Simulation summary

| formula | symmetry | theory | remark | result |
|---|---|---|---|---|
| Zn4P6N12S | #217 | r²SCAN | signs depend on the cell's orientation | linear electro-optic coefficient r41 -0.81 pm/V |
| CaLaAl3O7 | Cmm2 | r²SCAN | signs depend on the cell's orientation | linear electro-optic coefficient r51 -0.49 pm/V; linear electro-optic coefficient r42 0.36 pm/V; linear electro-optic coefficient r23 0.18 pm/V; linear electro-optic coefficient r33 0.07 pm/V; linear electro-optic coefficient r13 -0.06 pm/V |
| LaSiBO5 stillwellite | #144 | r²SCAN | signs depend on the cell's orientation | linear electro-optic coefficient r33 0.61 pm/V; linear electro-optic coefficient r11 -0.44 pm/V; linear electro-optic coefficient r22 -0.37 pm/V; linear electro-optic coefficient r51 -0.28 pm/V; linear electro-optic coefficient r13 0.12 pm/V; linear electro-optic coefficient r41 -0.08 pm/V |
| LiI | P63mc | r²SCAN and r²SCAN+rVV10 | signs depend on the cell's orientation | linear electro-optic coefficient r33 1.29 pm/V; linear electro-optic coefficient r13 -0.43 pm/V; linear electro-optic coefficient r51 -0.35 pm/V |